[r2SCAN + SOC] Rb₂LiYBr₆ elpasolite: linear spin-splitting coefficient of the conduction band = 0.00 eV Å
[DFT-r2SCAN] orthorhombic ScIrIn₂ in Cmcm, No. 63: number of electrons in occupied 3d states per Sc atom = 1.7, centre of gravity of the occupied Sc 3d states with respect to the Fermi energy = -2.27 eV, number of electrons in occupied 5d states per Ir atom = 8.2, centre of gravity of the occupied Ir 5d states with respect to the Fermi energy = -2.63 eV, number of electrons in occupied 5s states per In atom = 1.1, centre of gravity of the occupied In 5s states with respect to the Fermi energy = -6.17 eV
[DFT-r2SCAN] hexagonal Mn₂Ni₃Si in P6₃/mmc, No. 194: real dielectric function ε1(633 nm) = -7.0, imaginary part of the dielectric constant at a wavelength of 633 nm = 21
[DFT-HSE06] orthorhombic KCu₂VS₄ in Ama2, No. 40: computed band gap = 2.11 eV
[DFT-r2SCAN] orthorhombic BaCa₂PdO₅ in Immm, No. 71: interband ε2 at 0.5 eV = 0.03, interband ε2 at 0.75 eV = 0.73, interband ε2 at 1 eV = 0.67, interband ε2 at 1.25 eV = 1.6, interband ε2 at 1.5 eV = 5.8, interband ε2 at 2 eV = 1.2
[DFT-r2SCAN] monoclinic La₄Ir₂Zn in Cm, No. 8: average volume per atom = 28.8 Å3/atom
[r2SCAN+rVV10] monoclinic Bi₃AuS₅ in C2/m, No. 12: second-order elastic constant C46 = -1.7 GPa
[r2SCAN+rVV10] tetragonal La₅PS₄ in I4/mmm, No. 139: number of electrons in occupied 5d states per La atom = 2.0, number of electrons in occupied 4f states per La atom = 0.2, centre of gravity of the occupied La 4f states with respect to the Fermi energy = -2.43 eV, number of electrons in occupied 3p states per P atom = 3.7, centre of gravity of the occupied P 3p states with respect to the Fermi energy = -2.63 eV, number of electrons in occupied 3p states per S atom = 4.5